First-principles data

thortveitite-type In2Ge2O7 [C2/m, #12], at 12 GPa by revPBE (remark: doubtful) => hole mass (harmonic mean over directions) 1.814 m_e
beta-Si3N4, +2.25% biaxial strain in the (0001) plane, other dimensions held by GGA-PBEsol => hole mass (harmonic mean over directions) 1.123 m_e
moissanite-6H (SiC), +1.8% shear strain between [11-20] and [0001] by GGA-PBE => hole mass (harmonic mean over directions) 0.649 m_e, energy relative to the unstrained cell 1.708 meV/atom, shear stress 2.885 GPa; vs expt.: unstrained SiC (6H, P63mc): hole mass 1 m_e
Cs5RbI6 [P2/m, #10] by GGA-PBE (remark: doubtful) => hole mass (harmonic mean over directions) 1.053 m_e